GGA-PBEsol gives an isolated sheet of SnSSe a lowest optical-branch frequency at the BZ center (negative for an imaginary mode) of 133.7 cm⁻¹.